Simulation summary

formula & symmetry & method & ratio of absorption cross-section to particle volume for a small sphere suspended in water at wavelengths of 400 to 700 nm [μm²/μm³] & ratio of absorption cross-section to particle volume for a small sphere suspended in water at wavelengths of 700 to 1350 nm [μm²/μm³] \\
\hline
Sr$_2$Pt$_2$Sn & C2/c & DFT (r2SCAN) & 22 & 5.4 \\
Pd$_8$Ga$_2$As & C2/m & DFT (r2SCAN) & 18 & 5.7 \\
BaAu$_3$In & Cmcm & DFT (r2SCAN) & 28 & 4.9 \\
La$_3$Ni$_4$Zn$_7$ & C2/m & DFT (r2SCAN) & 16 & 4.7 \\
CrFe$_2$Ir & I4/mmm & DFT (r2SCAN) & 8.5 & 4.1 \\
LaNi$_2$Sn & Pnma & DFT (r2SCAN) & 16 & 4.3 \\
Ag$_4$Zn$_2$Ga$_5$ & C2/m & DFT (r2SCAN) & 7.0 & 1.9 \\
ScTiW$_2$C$_3$ & Cm & DFT (r2SCAN) & 13 & 5.4 \\
AlGeTe$_3$ & Cmc2$_1$ & r2SCAN+rVV10 & 6.1 & 5.6 \\
NbWMo$_2$ & Immm & DFT (r2SCAN) & 10 & 3.9 \\
ScFe$_2$P$_2$ & I4/mmm & DFT (r2SCAN) & 15 & 7.4 \\
MgScZrS$_4$ & Imma & DFT (r2SCAN) & 1.8 & 13 \\
TiAg4Zn5 & P4/mmm & DFT (r2SCAN) & 19 & 3.6 \\
ordered Y$_2$Ge$_{0.25}$Si$_{0.75}$Te & R$\bar{3}$m & r2SCAN+rVV10 & 15 & 5.6 \\
Mg8Ir2Ga & C2/m & DFT (r2SCAN) & 14 & 3.7 \\
CuHTe & P$\bar{1}$ & r2SCAN+rVV10 & 19 & 13 \\
CrNiRuRh & Pmmm & DFT (r2SCAN) & 7.1 & 2.8 \\
PtCu2Au & Pmmm & DFT (r2SCAN) & 19 & 4.8 \\
Ca2NiCu & R3m & r2SCAN+rVV10 & 31 & 9.1 \\
Y$_2$Co$_3$Ru & R$\bar{3}$m & DFT (r2SCAN) & 13 & 4.0 \\
Pd$_5$PtIn$_2$ & Pbam & DFT (r2SCAN) & 15 & 4.5 \\
Zr$_2$Ta$_3$Fe & P6$_3$/mmc & DFT (r2SCAN) & 13 & 3.6 \\
AgCu$_4$Dy & F$\bar{4}$3m & DFT (r2SCAN) & 20 & 7.4 \\
TaNi$_4$Zn$_3$ & P4/mmm & DFT (r2SCAN) & 21 & 4.9 \\
ScZr$_2$TiN$_4$ & P2/m & DFT (r2SCAN) & 48 & 2.3 \\
MgHf$_2$ & I4/mmm & DFT (r2SCAN) & 13 & 4.3 \\
Y$_6$Bi$_3$Sb$_2$Se & C2/m & r2SCAN+rVV10 & 11 & 4.3 \\
Sc$_2$MgGaN & P4/mmm & DFT (r2SCAN) & 13 & 5.2 \\
Sc3Ga4Ge2 & P-62m & DFT (r2SCAN) & 11 & 3.3 \\
CaAgIn6 & Cmmm & DFT (r2SCAN) & 7.6 & 1.7 \\
Ac$_2$IrHg & R$\bar{3}$m & DFT (r2SCAN) & 22 & 5.1 \\
ScRuP & Pnma & DFT (r2SCAN) & 12 & 4.3 \\